Computed values

1. Heusler TaRu2Al (Fm-3m): PET-MAD-S 1.6 (machine-learned potential) bulk modulus 218 GPa
2. CuGaSTe (R3m, no. 160): PET-MAD-S 1.6+D3(BJ) (machine-learned potential) bulk modulus 60 GPa
3. SnSiS4 (P-4m2): SevenNet-l3i5+D3(BJ) (machine-learned potential) bulk modulus 26 GPa
4. SnC5Si2 (P3m1, no. 156): GFN1-xTB (tight binding) bulk modulus 211 GPa
5. rock salt zirconium(IV) carbide: rVV10 bulk modulus 216 GPa; vs experimental value: bulk modulus = 209 GPa (ultrasonic)
6. lithium barium nitride (Li4BaN2) (I41/amd, no. 141): MACE-MPA-0 (machine-learned potential) bulk modulus 45 GPa
7. indium gallium nitride (In2GaN3) (P3m1, no. 156): r2SCAN bulk modulus 152 GPa
8. WO3 (Pm-3m): PBE bulk modulus 232 GPa; vs experimental value: WO3 (P21/c): bulk modulus = 27 GPa